According to r2SCAN meta-GGA, a Pd dopant on a Co site (Pd_{Co}) (14-fold site) in Th2Zn17-type Y2Co17 (1 in 34) has a lattice parameter a of 8.309 angstrom, a unit-cell edge length c of 12.12 angstrom, a mean dopant-site bond length (CN = 14) of 2.673 angstrom and a ΔV/V (per-atom volumes) of 1.239 %.
At the r2SCAN meta-GGA level, LaIr2GeSi (I4mm) shows a lattice parameter a of 4.159 angstrom and a unit-cell edge length c of 10.51 angstrom.
At the r2SCAN meta-GGA level, Hg substituting for Zn in stannite Cu2ZnSiTe4 (I-42m) (1 in 4) shows a lattice parameter a of 6.024 angstrom, a unit-cell edge length c of 11.88 angstrom, a mean dopant-site bond length (CN = 4) of 2.817 angstrom and a ΔV/V (per-atom volumes) of 1.370 %.
At the r2SCAN meta-GGA level, an Au dopant on a Pd site (Au_{Pd}) (site 1 of 4) in La-Hf-Pd compound LaHf2Pd9 (P4/mmm) (1 in 18) shows a lattice parameter a of 4.083 angstrom, a unit-cell edge length c of 12.08 angstrom, a mean dopant-site bond length (CN = 12) of 2.963 angstrom and a ΔV/V (per-atom volumes) of 0.799 %.
At the r²SCAN+D3(BJ) level, ordered HfSnS3.5Se0.5 (Pm) shows a lattice parameter a of 6.417 angstrom, a b-axis lattice constant of 3.655 angstrom and a unit-cell edge length c of 12.00 angstrom.
According to r2SCAN meta-GGA, Hg substituting for Ag in Ag3AsO4 (P-43n) (1 in 12) has a lattice parameter a of 6.162 angstrom, a mean dopant-site bond length (CN = 4) of 2.397 angstrom and a ΔV/V (per-atom volumes) of 1.108 %.
At the r²SCAN+D3(BJ) level, a Br dopant on a Se site (Br_{Se}) (next to 3 Ta) in ZrTaSe4 (zirconium tantalum selenide) (P-3m1) (1 in 16) shows a lattice parameter a of 3.665 angstrom, a unit-cell edge length c of 12.44 angstrom, a mean dopant-site bond length (CN = 3) of 2.864 angstrom and a ΔV/V (per-atom volumes) of 2.054 %.
According to HSE06 hybrid DFT, Ga4Al3P3As4 (Cm) has a lattice parameter a of 28.23 angstrom, a b-axis lattice constant of 3.959 angstrom and a unit-cell edge length c of 5.581 angstrom.
At the r2SCAN meta-GGA level, the La-Cu-Ga compound La2Cu2Ga (Immm) shows a lattice parameter a of 4.338 angstrom, a b-axis lattice constant of 5.511 angstrom, a unit-cell edge length c of 9.184 angstrom, a crystallographic density D_x of 7.180 g cm⁻³, a mean nearest-neighbour (NN) spacing of 2.807 angstrom and a minimum nearest-neighbour distance of 2.597 angstrom.
At the r2SCAN meta-GGA level, ordered W0.125Mo0.875 (R-3m) shows a lattice parameter a of 8.919 angstrom and a unit-cell edge length c of 10.92 angstrom.
At the DFT (PBEsol) level, Rb substituting for K in K2LiNiF6 (Fm-3m) (1 in 6) shows a lattice parameter a of 7.911 angstrom, a mean dopant-site bond length (CN = 12) of 2.828 angstrom and a ΔV/V (per-atom volumes) of 1.430 %.
At the r2SCAN meta-GGA level, a Hg dopant on a Zn site (Hg_{Zn}) (site 2 of 3) in Cd3Zn3S2Se4 (Cm) (1 in 9) shows a lattice parameter a of 15.32 angstrom, a b-axis lattice constant of 4.121 angstrom, a unit-cell edge length c of 9.824 angstrom, a mean dopant-site bond length (CN = 4) of 2.646 angstrom and a ΔV/V (per-atom volumes) of 1.438 %.
At the r2SCAN meta-GGA level, Sb substituting for Bi in BaCuBiTe3 (P-1) (1 in 6) shows a lattice parameter a of 4.454 angstrom, a b-axis lattice constant of 9.620 angstrom, a unit-cell edge length c of 9.774 angstrom, a mean dopant-site bond length (CN = 6) of 3.077 angstrom and a ΔV/V (per-atom volumes) of -0.497 %.
According to r2SCAN meta-GGA, MgTa4Rh5 (P4/mmm) has a lattice parameter a of 2.907 angstrom and a unit-cell edge length c of 18.34 angstrom.
At the r2SCAN meta-GGA level, Mg substituting for Mn (site 1 of 2) in CoMn2TiO6 (R3) (1 in 8) shows a lattice parameter a of 5.016 angstrom, a unit-cell edge length c of 13.80 angstrom, a mean dopant-site bond length (CN = 6) of 2.083 angstrom and a ΔV/V (per-atom volumes) of -0.738 %.
According to r2SCAN meta-GGA, O substituting for N (next to 1 In, 3 Sc and 2 Y) in Y2Sc3In3N8 (Cmm2) (1 in 16) has a lattice parameter a of 6.640 angstrom, a b-axis lattice constant of 9.236 angstrom, a unit-cell edge length c of 6.637 angstrom, a mean dopant-site bond length (CN = 6) of 2.381 angstrom and a ΔV/V (per-atom volumes) of 0.031 %.